Simulation summary

| crystal | symmetry | case | method | remark | result |
|---|---|---|---|---|---|
| HfGeAs | P4/nmm | (001) slab, slab: large | RPBE | - | RPBE ΔE_ads(*H) -0.22 eV; DFT-RPBE OH adsorption energy 0.32 eV; ΔE(*H) − ΔE(*OH) (GGA-RPBE) -0.55 eV |
| LuNiGe | Pnma | (101) slab | RPBE | - | RPBE ΔE_ads(*H) -0.67 eV; RPBE ΔE_ads(*C) 2.50 eV; hydrogen adsorption energy minus carbon adsorption energy calculated with the RPBE functional -3.17 eV |
| Mg4Cr3TiN8 | R-3m | (01-12) surface, slab: large | RPBE | relaxed again into space group C2 | RPBE ΔE_ads(*H) -0.94 eV; RPBE ΔE_ads(*Cl) -0.98 eV; hydrogen adsorption energy minus chlorine adsorption energy calculated with the RPBE functional 0.04 eV |
| CrPt4Ga2 | Ibam | (110) slab | RPBE | - | RPBE ΔE_ads(*H) -0.24 eV; DFT-RPBE OH adsorption energy 0.00 eV; ΔE(*H) − ΔE(*OH) (GGA-RPBE) -0.24 eV |
| Mo4CdPbB4 | I-42m | (001) surface, slab: large | RPBE | - | RPBE ΔE_ads(*H) 0.52 eV |
| full-Heusler Pd2MnSn | - | (110) slab | RPBE | - | RPBE ΔE_ads(*H) -0.18 eV |
| Hf2Ta2C3N | P4/mmm | (001) slab | RPBE | - | RPBE ΔE_ads(*H) -0.12 eV; RPBE ΔE_ads(*N) 0.03 eV; hydrogen adsorption energy minus nitrogen adsorption energy calculated with the RPBE functional -0.15 eV |
| Rh7CuGe8 | Pm | (011) slab | RPBE | - | RPBE ΔE_ads(*H) -0.21 eV |